| Crystal | Symmetry | Functional | Result |
|---|---|---|---|
| C20H30N8O8 | P-1 | r2SCAN+rVV10 | B/G ratio 2.43; longitudinal wave velocity 3.57 km/s; shear sound velocity 1.84 km/s; Debye sound velocity v_D 2.06 km/s; Debye temperature T_D 296 K; lower limit of lattice thermal conductivity 0.94 W m⁻¹ K⁻¹ |
| Ag2BaO4 | No. 88 | DFT (r2SCAN) | formation energy from the elements -1.1 eV atom⁻¹ |
| MnTa3B7 | No. 63 | DFT (r2SCAN) | volume-normalised absorption cross-section of a small spherical particle in water over 400–700 nm 14 μm²/μm³; volume-normalised absorption cross-section of a small spherical particle in water over 700–1350 nm 3.6 μm²/μm³ |
| YFe4Al | F-43m | DFT (r2SCAN) | volume-normalised absorption cross-section of a small spherical particle in water over 400–700 nm 17 μm²/μm³; volume-normalised absorption cross-section of a small spherical particle in water over 700–1350 nm 5.8 μm²/μm³ |
| CoCaSi4O10 | No. 68 | r2SCAN+U | hull distance 33 meV per atom; theoretical density 3.00 g/cm3 |
| NpIn2Br4Cl2 | No. 12 | r2SCAN+U | V_zz(In) -2.34 ×10²¹ V/m²; electric field gradient asymmetry η at the indium nucleus 0.39; abs(C_Q) for In 43.7 MHz; frequency of the uppermost In NQR line 7.19 MHz; V_zz(Br) -8.06 ×10²¹ V/m²; electric field gradient asymmetry η at the bromine nucleus 0.64 |
| Hf2FeNiBi2 | I-42d | DFT (r2SCAN) | bulk modulus B_0 131 GPa |
| Zn3AgSr2 | No. 44 | DFT (r2SCAN) | V_zz(Sr) -2.67 ×10²¹ V/m²; electric field gradient asymmetry η at the strontium nucleus 0.13; abs(C_Q) for Sr 19.7 MHz; frequency of the uppermost Sr NQR line 3.28 MHz; V_zz(Ag) 9.68 ×10²¹ V/m²; electric field gradient asymmetry η at the silver nucleus 0.07 |